Within HSE06-D3//r2SCAN+rVV10, Si2Cl6 adsorbate on non-crystalline InGaZnO4 with an areal density of 6.9 OH groups per nm² (coverage 0.86 per nm², reacted: split into Si2Cl5 (on O) and Cl (on Ga), 1 Si-Cl bond opened) (remark: not checked against measurements; one small patch, and a learned potential made the glass; the surface is metastable, as it has a lower form; other products may be lower) is found to have a reactive adsorption energy from the gas (negative if exothermic) of -2.54 eV.
SiH4 adsorbed on Mo(110), with half a layer of O in threefold hollows (2×1) (coverage 0.89 per nm², reacted: split into SiH3 (on O) and H (on Mo), 1 Si-H bond opened) was studied in vdW-DF2 (remark: not checked against measurements; other products may be lower), where its reactive adsorption energy from the gas (negative if exothermic) equals -0.87 eV.
AlMe2Cl adsorbed on bare tetragonal SrTiO3(001), TiO2-ended (coverage 0.83 per nm², reacted: split into AlCH3 (on O and Sr), CH3 (on Ti) and Cl (on Ti), 1 Al-C and 1 Al-Cl bonds opened) was studied in RPBE-D3//r2SCAN+rVV10 (remark: not checked against measurements; the real surface's reconstruction is left out; counts from the monomer, though the vapour can be largely dimers; other products may be lower), where its reactive adsorption energy from the gas (negative if exothermic) equals -3.09 eV.
Within rev-vdW-DF2, H2S on bare CoSi2(111) terminated by a Si-Co-Si trilayer (coverage 0.91 per nm², reacted: split into SH (on Co and Si) and H (on Co), 1 S-H bond opened) (remark: not checked against measurements; other products may be lower) is found to have a reactive adsorption energy from the gas (negative if exothermic) of -1.73 eV.
HBr on the GaN(0001) surface with 3/4 ML OH and 1/4 ML H2O on the top Ga atoms (coverage 0.95 per nm², reacted: split into Br (unbound) and H (on O), 1 Br-H bond opened) was studied in RPBE-D3//r2SCAN+rVV10 (remark: not checked against measurements; the slab has an unscreened polarization field; the surface is metastable, as it has a lower form; other products may be lower), where its reactive adsorption energy from the gas (negative if exothermic) equals -0.83 eV.
AlEt3 adsorbed on bare Si(100), with buckled dimers (p(2×2)) (coverage 0.85 per nm², reacted: split into AlC4H10 (on Si) and C2H5 (on Si), 1 Al-C bond opened) was studied in rev-vdW-DF2//r2SCAN+rVV10 (remark: the same calculation in r2SCAN+rVV10 missed its lab check; counts from the monomer, though the vapour can be largely dimers; other products may be lower), where its reactive adsorption energy from the gas (negative if exothermic) equals -3.01 eV.
Mo(NMe2)4 adsorbed on bare θ-TaN(0001), ending in Ta (coverage 1.12 per nm², reacted: split into MoC6H18N3 (on Ta) and C2H6N (on Ta), 1 Mo-N bond opened) was studied in rev-vdW-DF2 (remark: the same calculation in r2SCAN+rVV10 missed its lab check; the surface is metastable, as it has a lower form; other products may be lower), where its reactive adsorption energy from the gas (negative if exothermic) equals -5.06 eV.
Within r2SCAN+rVV10, SiMe3(OMe) adsorbed on bare C54-TiSi2(001) (coverage 0.64 per nm², reacted: split into SiC3H9 (on Si and Ti) and CH3O (on Ti), 1 Si-O bond opened) (remark: not checked against measurements; the thin slab distorts; the surface is metastable, as it has a lower form; other products may be lower) is found to have a reactive adsorption energy from the gas (negative if exothermic) of -1.51 eV.
Within rev-vdW-DF2, adsorbed O2 on bare Ta(110) (coverage 0.81 per nm², reacted: split into 2 × O (on Ta), 1 O-O bond opened) (remark: the same calculation in r2SCAN+rVV10 missed its lab check) is found to have a reactive adsorption energy from the gas (negative if exothermic) of -10.15 eV.
Within RPBE-D3//r2SCAN+rVV10, CF2 on the AlN(0001) surface with 3/4 ML NH2 and 1/4 ML NH3 on the top Al atoms (coverage 1.00 per nm², reacted: CHF2 (with H from the surface, on N)) (remark: not checked against measurements; the slab has an unscreened polarization field; other products may be lower) is found to have a reactive adsorption energy from the gas (negative if exothermic) of -2.55 eV.
acetic acid adsorbed on bare bixbyite Y2O3(111) (coverage 0.52 per nm², reacted: split into C2H3O2 (on Y) and H (on O), 1 O-H bond opened) was studied in RPBE-D3//r2SCAN+rVV10 (remark: other products may be lower), where its reactive adsorption energy from the gas (negative if exothermic) equals -2.90 eV.
WCl6 adsorbed on bare NiSi(010), in the setting Pnma, whose b is the shortest axis (coverage 0.89 per nm², reacted: split into WCl4 (on Ni and Si) and 2 × Cl (on Si), 2 W-Cl bonds opened) was studied in r2SCAN+rVV10 (remark: not checked against measurements; the thin slab distorts; the surface is metastable, as it has a lower form; other products may be lower), where its reactive adsorption energy from the gas (negative if exothermic) equals -5.02 eV.
HCHO adsorbate on non-crystalline HfO2 with an areal density of 6.7 OH groups per nm² (coverage 0.84 per nm², reacted: CH3O2 (with OH from the surface, on Hf)) was studied in ωB97M-V//r2SCAN+rVV10 (remark: not checked against measurements; one small patch, and a learned potential made the glass; other products may be lower), where its reactive adsorption energy from the gas (negative if exothermic) equals -1.03 eV.
adsorbed F2 on bare Cu(111) (coverage 1.14 per nm², reacted: split into 2 × F (on Cu), 1 F-F bond opened) was studied in rev-vdW-DF2 (remark: the same calculation in r2SCAN+rVV10 missed its lab check), where its reactive adsorption energy from the gas (negative if exothermic) equals -5.75 eV.
AlMe3 adsorbed on hydroxylated wurtzite ZnO(0001), with 5.6 bridging OH per nm² (coverage 0.92 per nm², reacted: split into AlC2H6 (on O) and CH3 (on Zn), 1 Al-C bond opened) was studied in ωB97M-V//r2SCAN+rVV10 (remark: not checked against measurements; the slab has an unscreened polarization field; counts from the monomer, though the vapour can be largely dimers; other products may be lower), where its reactive adsorption energy from the gas (negative if exothermic) equals -3.29 eV.
SiH2(NEt2)2 adsorbed on bare W(110) (coverage 0.67 per nm², reacted: split into SiC8H21N2 (on W) and H (on W), 1 C-H bond opened) was studied in rev-vdW-DF2 (remark: the same calculation in r2SCAN+rVV10 missed its lab check; other products may be lower), where its reactive adsorption energy from the gas (negative if exothermic) equals -3.74 eV.